Calculated properties

CH₃CH₂CH₂_ad → CH₃CH₂CH_ad + H_ad on Al-terminated γ-TiAl (110)
functional: optB88-vdW//rev-vdW-DF2
remark: the same calculation in rev-vdW-DF2 missed its lab check
activation barrier relative to the adsorbed reactant: 0.84 eV

zinc-blende Si₀.₅Ge₀.₅, pair made of a missing Ge atom and a missing Si atom, an ordered alloy, charge +1, spin 1/2, about Cs symmetry, nucleus: Ge with 4 Si at 2.38 to 2.44 Å, 5.97 Å from the atom with the most spin, mean of 2 alike
functional: HSE06
net unpaired spin inside the atomic Voronoi polyhedron: 0.022 electrons
s contribution to the site's PAW-sphere spin magnetisation: 0.003 electrons
site-projected net spin of p character (PAW sphere): 0.012 electrons